[MACE-MPA-0 (machine-learned potential)] ordered Mg0.25Zn0.75Ni (space group P4/mmm, no. 123): bulk modulus B0 = 126 GPa
[r²SCAN] InMnY (space group C2/m, no. 12): bulk modulus B0 = 82 GPa